Ca2Ga3Al, thin (010)-oriented layer, ≈9-Å-thick layer, indices in the ordered crystal's lattice basis by HSE06 (remark: doubtful: this k-mesh is coarse for a metal) => work function 3.8 eV
HfTa2MoC4 [No. 12], (0 1 0) slab, 4.7 Å thin film by HSE06 => DOS within ~0.2 eV of EF 0.396 states/eV per atom